Formula; System; Method; Remark; ¹¹⁵In quadrupolar coupling constant C_Q [MHz]; Quadrupole asymmetry parameter η
amorphous InGaZnO4 of low density (5.24 g/cm³); "In atom (with a share of the trapped electrons; neighbours O at 2.11, 2.15, 2.29 and 2.42 Å; nearest metal Zn at 2.61 Å; 2.18 Å from the defect) at an O vacancy holding one H (charge -1; as H on metal; the missing O was bonded to 1 In, 1 Ga and 1 Zn; nearest metals Zn at 1.5 Å, Ga at 1.9 Å, In at 2.2 Å, Zn at 2.7 Å and In at 3.1 Å)"; r2SCAN; "such values missed their lab check, which had only other elements; a learned potential made the glass; metals trap two of the electrons, and in HSE06 such forms are almost never as stable as charge +1"; -396; 0.30